{"formula": "tetragonal Ir₄Nb₅Rh(101) surface", "sg": "P4/mmm", "case": "11.2 Å thick film", "xc": "PBEsol", "vacuum work function [eV]": 4.27}